According to DFT-r2SCAN, Rh₄InLiO₈ (space group F-43m) has a voltage averaged over the extraction of all lithium of 3.86 V.